Simulation summary

| Formula | Space group | Case | Method | Remark | Binding energy (positive if they attract) [eV] |
|---|---|---|---|---|---|
| Ru | P63/mmc | O-P pair (interstitial O and P on Ru's site), 96-site supercell, 3.31 Å apart, sharing no host neighbours, O beside 4 Ru | r2SCAN | not checked against measurements | 0.075 |
| cubic molybdenum (Mo) | Im-3m | Mn_Mo + O_i defect complex, separated by 3.24 Å, 2 host atoms adjacent to both, 4 Mo around O, 108-site supercell | RPBE on rescaled r²SCAN geometries | not checked against measurements; the functionals find different magnetic states | 0.163 |